DFT results

## cyclo[C(CH2CH3)(O)CHCHCHCH](ad) → C5H4Et(ad) + O(ad) on ruthenium (0001)
optB88-vdW//rev-vdW-DF2 results
remark: the same calculation in rev-vdW-DF2 missed its lab check
activation barrier from the adsorbed reactant: 0.11 eV

## the reaction Mo(CH2CHCH2)Cp(CO)2* → Mo(CH2CHCH)Cp(CO)2* + H* on Mo(110) precovered with 11.4 H per nm², 1.75 nm² cell
optB88-vdW//rev-vdW-DF2 results
remark: the same calculation in rev-vdW-DF2 missed its lab check on clean surfaces' barriers; an adsorbed state may be short-lived
activation barrier from the adsorbed reactant: 0.43 eV

## reaction Rh(CH2CHCCH2)(Cp)* → Rh(Cp)* + CH2CHCCH2* on Rh(111)
rev-vdW-DF2 results
remark: this method missed its lab check
activation barrier from the adsorbed reactant: 0.11 eV